Simulation summary

With r2SCAN+rVV10 with HSE06 band edges, we obtain for Sb on Se's site in trigonal Se [P3121] (remark: further charges may be stable) a number of unpaired electrons per defect of charge 0 of 1 and a number of unpaired electrons per defect of charge -1 of 0.00.
With r2SCAN+rVV10, we obtain for a dilute Ru impurity in hexagonal Sb$_2$Te (remark: it replaces Sb) a ΔH$_{sol}$ at saturation of 1.15 eV and a ΔV of -21.2 Å³ per solute atom.